Calculated properties

The complex formed by substitutional Au and interstitial C in Si-I (charge -2, spin 1/2, about Cs symmetry, nucleus: Si with 4 Si at 2.30 to 2.36 Å, 3.35 Å from the atom with the most spin, mean of 2 alike) was studied in PBEsol on HSE06 geometries (remark: another electronic state than HSE06's), where its Voronoi spin population of the atom equals 0.028 electrons.